- hydrolytic Zr–N bond scission by H2O in aqueous solution (oxidised zirconium nitride surface modelled as a ZrF<sub>3</sub>-NH<sub>2</sub> cluster), microsolvated by 3 additional waters, hydrolysis in pure water: ωB97M-V/SMD//B3LYP-D4 (remark: this method missed its lab check; the metal has fewer neighbors than in many solids, so may react far more easily than its film; the metal may hold too few waters; ωB97M-V's barriers on metals are below measured ones) ΔE‡_elec(gas) contribution to ΔG‡ (25 °C) 84.6 kJ mol⁻¹, ΔΔG‡_solv (continuum model, 25 °C) -47.0 kJ mol⁻¹, zero-point energy contribution to the Gibbs free energy of activation at 25 °C 2.9 kJ mol⁻¹, ΔH<sub>therm</sub> contribution to ΔG‡(25 °C) -3.1 kJ mol⁻¹, entropy term (-TΔS) of the free energy barrier at 25 °C 8.5 kJ mol⁻¹
- GaP, Ir<sub>Ga</sub> center, N↑ − N↓ equivalent to 1 μB at q = +1 and 0 μB at q = 0: DFT-HSE06 (remark: the spin is unsure) (+/0) charge transition level above the VBM 0.63 eV, (+/0) charge transition level below the CBM 1.63 eV
- gas-phase formation of Pt(CH<sub>3</sub>S)F<sub>5</sub> and HF from PtF<sub>6</sub> and CH<sub>3</sub>SH by protonolysis: transition-state theory with Eckart tunneling on PW6B95-D3(BJ)//ωB97X-D3(BJ) (remark: the same calculation in ωB97M-V missed its lab check on rates; in ωB97M-V at 300 °C it's limited by collisions, so only an upper bound; one step's saddle wasn't found in DFT; overstated, as the saddle lies below the reactants; strong spin-orbit coupling is left out) log₁₀ of the rate coefficient in cm³ molecule⁻¹ s⁻¹ at 100 °C in the high-pressure limit -9.5, log₁₀ of the rate coefficient in cm³ molecule⁻¹ s⁻¹ at 200 °C in the high-pressure limit -9.4, log₁₀ of the rate coefficient in cm³ molecule⁻¹ s⁻¹ at 300 °C in the high-pressure limit -9.4, log₁₀ of the rate coefficient in cm³ molecule⁻¹ s⁻¹ at 400 °C in the high-pressure limit -9.3
- 3C-SiC (F-43m) with O on 3.12% of the C sites (1.5×10²¹ cm⁻³), periodic array of neutral dopants, at the undoped r2SCAN lattice, site symmetry 3m: DFT-r2SCAN (remark: not checked against measurements; another form is close in energy, and other methods may prefer it) mean O nearest-neighbour bond length 2.030 angstrom, smallest interatomic separation between O and its nearest neighbors (NN) 1.916 angstrom, maximum O–ligand bond length 2.371 angstrom, deviation of the oxygen position from the ideal site 0.19 angstrom, average nearest-neighbor distance of the replaced atom in the undoped crystal 1.887 angstrom, direction-averaged linear strain of the lattice at zero stress -0.019 %
- amorphous phase of In-Ga-Zn-O with 2:3:1 cation stoichiometry, Ga atom (with a share of the trapped electrons; neighbours O at 1.87, 1.90 and 1.94 Å; nearest metal Ga at 2.44 Å; 1.76 Å from the defect) at an O vacancy (charge 0; the missing O was bonded to 1 In and 2 Ga; nearest metals Ga at 1.7 Å, Ga at 1.8 Å, In at 2.6 Å, In at 3.2 Å and Zn at 3.5 Å): HSE06 on r2SCAN geometries (remark: such values missed their lab check; a learned potential made the glass) ⁷¹Ga quadrupole coupling constant (C_Q) -24.5 MHz, asymmetry parameter of the nuclear quadrupole interaction 0.77
- a single Y adatom on Fe(100): transition-state theory on r2SCAN+rVV10 with RPBE's prefactor (remark: this method missed its lab check on barriers) hopping rate per path in the easiest direction at 25 °C 3.4e+09 s⁻¹, hopping rate per path in the easiest direction at 100 °C 1.2e+10 s⁻¹, hopping rate per path in the easiest direction at 250 °C 5.3e+10 s⁻¹
- Ir(CH<sub>2</sub>CHCH<sub>2</sub>)(CO)<sub>3</sub>* → Ir(CH<sub>2</sub>CHCH<sub>2</sub>)(CO)<sub>2</sub>* + CO* on CH<sub>2</sub>CHCH<sub>2</sub>-precovered Ir(111) (3.1 CH<sub>2</sub>CHCH<sub>2</sub>/nm²), slab area 1.61 × 10⁻¹⁴ cm² per cell: harmonic transition-state theory on optB88-vdW//rev-vdW-DF2 (remark: the same calculation in rev-vdW-DF2 missed its lab check on clean surfaces' barriers; a bond is so stretched that an adsorbate may be little more than its pieces; a ligand is bound by another atom than usual; may be too fast, as any rise to the separated fragments isn't counted) log₁₀ of the forward rate constant k<sub>f</sub> (s⁻¹) at 200 °C 11.7, log₁₀ of the forward rate constant k<sub>f</sub> (s⁻¹) at 300 °C 12.0, log₁₀ of the forward rate constant k<sub>f</sub> (s⁻¹) at 400 °C 12.1
- WOCl<sub>4</sub>·THF(g) → WCl<sub>4</sub>·THF(g) + O(g), thf: tetrahydrofuran: B2GP-PLYP-D3(BJ)//ωB97X-D3(BJ) (remark: not checked against measurements) bond cleavage energy at 0 K 6.27 eV
- silicon (100) surface in the 2×1 reconstruction with one chlorine atom bonded to each dimer atom, C atom (in C13H17HfO; bonded to 3 H and C; one of 2 alike) of reacted Hf(MeCp)2Me(OMe) (split into C13H17ClHfO (with Cl from the slab, with no bond to the surface) and CH3 (on Si)), adsorbed at an areal density of 0.42/nm²: r2SCAN+rVV10 (remark: other products may be lower) C–H bond length 1.09 angstrom, C-C bond distance 1.49 angstrom, height above the topmost non-hydrogen atom of the adsorbate-free surface 4.7 angstrom
- the reaction CH3C(C)CH* → CH3CC* + CH* on Al/Ru-terminated RuAl(110): harmonic transition-state theory on RPBE//rev-vdW-DF2 log₁₀ of the forward rate constant k<sub>f</sub> (s⁻¹) at 200 °C 4.8, log₁₀ of the forward rate constant k<sub>f</sub> (s⁻¹) at 300 °C 6.3, log₁₀ of the forward rate constant k<sub>f</sub> (s⁻¹) at 400 °C 7.3, 300 °C reverse rate constant per site at unit coverages, log10(k/s⁻¹) 3.3
- single Zn atom adsorbed at a close-packed step of V(110): DFT-PBEsol total-energy difference, adatom at the base of the step minus adatom on the terrace -0.492 eV
- GaSb, (V<sub>Sb</sub>–H<sub>i</sub>) defect complex, defect charge of 0: DFT-r2SCAN Bader effective charge of an individual Ga atom at a distance of 2.1 Å from the defect center 0.48 e, mean Bader charge on 2 Ga atoms at 2.4 Å from the defect centre 0.28 e, Bader effective charge of an individual Ga atom at a distance of 3.3 Å from the defect center 0.31 e, mean Bader charge on 3 Sb atoms at 3.9 Å from the defect centre -0.32 e, mean Bader charge on 2 Sb atoms at 4.0 Å from the defect centre -0.29 e, mean Bader charge on 4 Sb atoms at 4.4 Å from the defect centre -0.32 e
- gas-phase formation of GeH<sub>3</sub>N(CH<sub>3</sub>)<sub>2</sub> and H<sub>2</sub> from GeH<sub>4</sub> and HN(CH<sub>3</sub>)<sub>2</sub> by protonolysis: PBE0-D3(BJ)//ωB97X-D3(BJ) (remark: the same calculation in ωB97M-V missed its lab check on activation energies) activation enthalpy ΔH‡ at 298 K for the singlet pathway from isolated reactants 165.3 kJ mol⁻¹
- reaction Rh(acac)(cod)* → Rh(acac)* + cod* on Rh(100), acac: acetylacetonate, cod: 1,5-cyclooctadiene: RPBE//rev-vdW-DF2 (remark: only an estimate, as no saddle converged) intrinsic activation energy of the surface step, from the adsorbed reactant 2.30 eV, transition-state level on the energy profile, with the gas-phase reactant as zero 2.32 eV
- amorphous In-Zn-O with In:Zn = 1:2, Zn atom (bonded to 4 O; 2.02 Å from the defect) at an O vacancy (charge +2; the missing O was bonded to 4 Zn; nearest metals Zn at 2.0 Å, Zn at 2.4 Å, Zn at 2.8 Å, Zn at 2.8 Å and Zn at 3.1 Å): DFT-r2SCAN (remark: not checked against measurements; a learned potential made the glass; includes a lasting rearrangement of the glass; without the cell's charged background, about 0.2 eV higher per unit of positive charge; with the core hole its sign may differ) initial-state contribution to the Zn 1s binding energy shift from the average over Zn atoms in the defect-free film 0.45 eV, initial-state zinc 1s core-electron binding energy minus that of the same atom without the defect 0.35 eV
- gas-phase dissociative electron attachment e⁻ + CoCl2(OMe2) → CoCl(OMe2)⁻ (as loosely held pieces) + Cl: CCSD(T)//ωB97X-D3(BJ) (remark: not checked against measurements) thermodynamic threshold (T = 0 K) 3.57 eV
- interstitial H near the interface of pseudomorphic Si on Si0.75Ge0.25(001), 4.1 Å into the Si<sub>0.75</sub>Ge<sub>0.25</sub> from interface 1, 2 Si neighbours at charge +1, 1 Si at charge -1: HISS (remark: one site in one model; the same calculation in HSE06 missed its lab check) effective correlation energy U_eff at charge state 0 -0.35 eV
- amorphous In-Ga-O with In:Ga = 1:5, Ga atom (neighbours O at 1.79, 1.83 and 1.87 Å; H at 1.64 Å; nearest metal Ga at 3.04 Å; 1.64 Å from the defect) at an O vacancy holding one H (charge +1; as H on metal; the missing O was bonded to 1 In and 2 Ga; nearest metals Ga at 1.7 Å, Ga at 1.8 Å, In at 2.6 Å, Ga at 3.3 Å and In at 3.7 Å): r2SCAN ΔSCF (remark: not checked against measurements; a learned potential made the glass; without the cell's charged background, about 0.2 eV higher per unit of positive charge) XPS chemical shift ΔE<sub>b</sub> of the Ga 2p level relative to its mean in the defect-free film 0.08 eV
- amorphous In-Zn-O with In:Zn = 1:3, O atom (bonded to 1 In and 3 Zn; 3.55 Å from the defect) at an O vacancy (charge +2; the missing O was bonded to 1 In and 3 Zn; nearest metals Zn at 2.1 Å, Zn at 2.1 Å, In at 2.5 Å, Zn at 2.8 Å and In at 3.3 Å): LAK on r2SCAN geometries (remark: such values missed their lab check; a learned potential made the glass) ¹⁷O quadrupole coupling constant (C_Q) -1.14 MHz
- NiSi2, open step along [11-2] on the (111) surface, fluorite structure, unreconstructed, terrace ending in a whole Si-Ni-Si layer, one layer high, from the vicinal (375) surface with terraces 9.5 Å wide, lowest-energy edge termination in PBEsol at midway chemical potentials, whose least coordinated atom is Si with 5 neighbours, with 1 more Si atom per period than the crystal and its terraces would have: RPBE on rescaled PBEsol geometries (remark: such dipoles came out smaller than the few measured ones) dipole moment per step-edge period μ<sub>step</sub> (positive for a work function decrease) -0.250 D
- OH-terminated m-HfO<sub>2</sub>(-111) (terminal OH: 2.3 nm⁻², bridging OH: 2.3 nm⁻²), O atom (in C5O5W; bonded to C; O-C 1.15 Å) of the adsorbed product of the step W(CO)6 → W(CO)5* + CO, adsorbed at an areal density of 0.76/nm²: PBEsol ΔSCF on r2SCAN+rVV10 geometries (remark: its lab check passed, but had no case like this; the product may have lower forms) O 1s BE (vs. E<sub>vac</sub> of the adsorbate-free surface, one-point calibration to experiment) 537.64 eV, O 1s core-level shift with respect to the substrate line 2.29 eV
- amorphous SiOCN (hydrogen content 11 at.%, cell composition Si<sub>40</sub>O<sub>40</sub>N<sub>18</sub>C<sub>10</sub>H<sub>14</sub>), reaction Si-O + H2S → Si-SH + H-O of one molecule with one Si-O bond, at one 1.68 Å bond picked for a low product, with the attacked Si bonded to 2 O, 1 N and 1 C, and the leaving O to 2 Si at an angle of 153° to the bond: r2SCAN+rVV10 (remark: this method missed its lab check on reaction energies; the glass is a bond-switching model) Gibbs energy of reaction Δ<sub>r</sub>G (25 °C, all partial pressures 1 bar) 0.38 eV, Gibbs energy of reaction Δ<sub>r</sub>G (400 °C, all partial pressures 1 bar) 0.99 eV, Gibbs energy of reaction Δ<sub>r</sub>G (900 °C, all partial pressures 1 bar) 1.75 eV
- hexagonal TaB<sub>2</sub> (P6/mmm, no. 191), Pt<sub>i</sub> migration: PBEsol on r2SCAN geometries (remark: not checked against measurements) in-plane migration barrier, (001) plane 4.52 eV, upper bound on the migration barrier for three-dimensional diffusion 5.05 eV, formation energy of the highest transition state for Pt migration, referenced to bulk Pt 11.20 eV, energy cost of the true interstitial over the most stable form, where it replaces a host atom on its site 4.90 eV, direct interstitial hopping barrier (no intermediate substitutional configuration) 0.10 eV
- clean (-111)-oriented monoclinic ZrO<sub>2</sub> surface, surface Zr atom (bonded to 6 O, and to Cl of the adsorbate; 1.3 Å below the adsorbate-free surface's top heavy atom) beside intact adsorbed AlMe2Cl, adsorbed at an areal density of 0.75/nm²: r2SCAN ΔSCF on r2SCAN+rVV10 geometries (remark: its lab check passed, but had no case like this; less sure for a transition metal in a compound) Zr 3d5/2 core-level shift with respect to the substrate line 0.08 eV, initial-state contribution to the Zr 3d5/2 core-level shift relative to the substrate peak 0.07 eV, Zr 3d5/2 final-state shift vs. the substrate line 0.01 eV
- cubic GaAl<sub>3</sub>P<sub>4</sub> (P-43m, no. 215), Ir<sub>Ga</sub> center, ordered alloy: DD-RSH-CAM nearest-neighbour Ir–P distance, charge state +2 2.26 angstrom, Ir displacement from the ideal lattice site, charge state +2 0.01 angstrom, nearest-neighbour Ir–P distance, charge state +1 2.28 angstrom, Ir displacement from the ideal lattice site, charge state +1 0.07 angstrom, nearest-neighbour Ir–P distance, charge state 0 2.30 angstrom, Ir displacement from the ideal lattice site, charge state 0 0.00 angstrom
- gas-phase formation of Rh(CH<sub>3</sub>O)<sub>2</sub>F<sub>4</sub> and HF from Rh(CH<sub>3</sub>O)F<sub>5</sub> and CH<sub>3</sub>OH by protonolysis: ωB97X-D3(BJ) (remark: spin-contaminated; a ground state's spin is unsure) entropy of activation at 298 K and 1 bar (doublet pathway, from separated reactants) -179.5 J/(mol K), ZPE correction to the doublet barrier height measured from the isolated reactants -3.4 kJ mol⁻¹
- GaN, (S<sub>N</sub>–Zn<sub>Ga</sub>) defect complex, Cs geometry, charge q = 0: HSE06 at r2SCAN's lattice mean separation of the defect's sulfur atom from 3 neighbouring gallium atoms 2.234 angstrom
- α-cristobalite SiO2(101) with 4.9 single silanols per nm², band of the symmetric C-H stretch of CH2 bonded to C and Mo (one mode per cell) at the reacting site after the step O-MoCl4* + AlEt3 → O-MoEtCl3* + AlEt2Cl (earlier: MoCl5 binds at O-H and loses Cl as HCl), 1.6 nm² cell: DFT-PBEsol (remark: not checked against measurements; another conformer than in r2SCAN+rVV10; the product may have lower forms) surface-normal component of the infrared intensity per cell 0.2 km/mol
- clean Au(111), ordered monolayer of the carboxylic acid C12H24O3 (R-COOH → RCOO* + ½ H2, R = 11-hydroxyundecyl), 3.92 molecules/nm², 2 per cell: BEEF-vdW on rev-vdW-DF2 geometries (remark: not checked against measurements; without the herringbone reconstruction) SAM formation energy per molecule vs the unfunctionalized surface and gas-phase precursor (negative if exothermic) -0.07 eV, bare-surface work function Φ<sub>0</sub> 5.39 eV
- Ga vacancy near the interface of a HfO<sub>2</sub> layer on a GaAs(110) substrate, 5.0 Å from interface 2 on the GaAs side, lower GaAs (110) abutting HfO<sub>2</sub>, 4×As coordination: DFT-HSE06 (remark: one site in one model; the defect moves or rebonds away from this site) M<sub>tot</sub> (spin) for charge state +3 0.00 μB, minimum arsenic–arsenic separation across the vacancy in the +3 charge state 2.48 angstrom
- one adsorbed Bi atom on an Re(0001) substrate: transition-state theory on r2SCAN+rVV10 (remark: this method missed its lab check on barriers) hopping rate per path in the easiest direction at 25 °C 6.1e+09 s⁻¹, hopping rate per path in the easiest direction at 100 °C 1.7e+10 s⁻¹
- H_i in a-In-Sn-Zn-O (In:Sn:Zn = 1:1:1), sample #2, 150 atoms: HSE06 (relaxed in HSE06) + transition-state theory with r2SCAN prefactors (remark: a learned potential made the glass; the activation energy is too high, to judge by measurements on In-Ga-Zn oxides) diffusion activation energy of the defect (charge state +1, 100–400 °C) 1.28 eV, log10 of the Arrhenius prefactor of the diffusivity in cm²/s for charge +1 between 100 and 400 °C -2.5